DFT results

Calculations on a Mo substitutional on Ta (Mo_Ta) in WC-type tantalum carbide (site fraction 1/18) with MACE-MPA-0 (machine-learned potential) yield a substitution energy of 0.2 eV.

Calculations on the (001) surface of MnFe2 [Fmmm] (11.9 Å film) with GGA-PBE yield a net magnetic moment of 1.8 μB per atom.

Calculations on a Bi substitutional on Sn (Bi_Sn) (site 1 of 2) in Sn₂Si₄CGe₅ [P1] (site fraction 1/4) with GGA-PBE yield a substitution energy of 0.9 eV.

With HSEsol, we obtain for a 2D form of Ge₂SSe (biaxial strain ε∥ = -1.2%) an ionization potential of 4.9 eV.